{"compound": "Cs2SrMnBr6", "space_group": "Fm-3m", "method": "HSE06", "calculated energy band gap [eV]": 4.8}